Calculated properties

| crystal | symmetry | system | theory | remark | formation energy per atom [eV per atom] |
|---|---|---|---|---|---|
| CsLi3S2 | P-3m1 | - | DFT-PBE | - | -1.04 |
| LaYTe6 | Amm2 | sheet, layer count 1 | PET-MAD-S 1.6 (machine-learned potential) | doubtful: it includes the strain energy of another functional's geometry | -1.15 |
| Ga2InAlO6 | Cm | - | DFT (r2SCAN) | doubtful: it includes the strain energy of another functional's geometry | -2.26 |
| LiAgF2 | I-42d | - | DFT (r2SCAN) | doubtful: it includes the strain energy of another functional's geometry | -2.11 |
| LiAgI2O6 | P3 | - | WC | doubtful: it includes the strain energy of another functional's geometry | -0.49 |
| BaSrHf2O6 | Imm2 | - | DFT-PBEsol | - | -3.42 |
| Zr2TiPtSi4 | Pm | - | PET-OMat-S (machine-learned potential) | - | -0.68 |
| NbSeTe | P-3m1 | sheet, layer count 1 | PBE+D3(BJ) | - | -0.50 |
| Na3Ba3BiP2 | P-6 | - | SevenNet-l3i5 (machine-learned potential) | - | -0.78 |
| Cd12Se9TeS2 | Cm | - | DFT-PBEsol | - | -0.56 |
| Pb2CGe | R3m | - | DFT-PBEsol | doubtful: it includes the strain energy of another functional's geometry | 1.05 |
| Ta2NbC3 | Immm | - | PET-MAD-S 1.6 (machine-learned potential) | - | -0.73 |
| SnPtSe4 | P21/m | sheet, 1 layer | rev-vdW-DF2 | - | -0.29 |
| PtNiSi2 | P4mm | - | SevenNet-l3i5 (machine-learned potential) | doubtful: it relaxed to a cell whose proportions differ from the given one's by over 8% | -0.50 |
| SnGeSe3S | Pm | - | PET-OMAD-S (machine-learned potential) | doubtful: it includes the strain energy of another functional's geometry | -0.25 |
| ordered Sn0.5Si0.5O2 | P2_1 | - | DFT-PBEsol | - | -2.08 |